Computed values

TaW4 (C2/m) by WC → density of states within about 0.2 eV of the Fermi energy 0.383 states/eV per atom
Ga4P3As (Cm) by PET-OMat-S (machine-learned potential) → enthalpy of formation -0.39 eV/atom
rock-salt HfC (Fm-3m), -1% biaxial strain in the (001) plane by SevenNet-0 (machine-learned potential) → atomic volume 12.4 Å³ per atom
TiHfCN (P4/mmm), +2% biaxial strain in the (001) plane by PET-MAD-S 1.6 (machine-learned potential) → atomic volume 11.4 Å³ per atom
PtInAl (F-43m), (001)-plane biaxial strain: +2.4% by PBE → computed electronic band gap 0.00 eV
Ga2Al3P2As3 (R3m), under uniaxial strain of +1% in the [1-100] direction by MACE-MPA-0+D3(BJ) (machine-learned potential) → atomic volume 21.8 Å³ per atom
SnSi5C6 (P3m1) by SevenNet-l3i5 (machine-learned potential) → atomic volume 11.4 Å³ per atom
Sc3Al2N5 (R-3m), under uniaxial strain of +0.75% in the [11-20] direction by PBE → strain averaged over the two transverse directions -0.158 %
InSe (I4/mcm) by MACE-MPA-0 (machine-learned potential) → atomic volume 29.3 Å³ per atom
Cd8S7Se (P3m1) by MACE-MPA-0 (machine-learned potential) → atomic volume 26.8 Å³ per atom
VCr2AlO6 (R3) by BLYP (remark: not the ground state) → largest atomic spin magnetic moment 2.803 μ_B
orthorhombic Ca2Si by PBE0@PBE → computed electronic band gap 1.27 eV; vs experimental value: band gap = 0.9 eV (298 K, from conductivity slope or optical absorption edge, not stated which)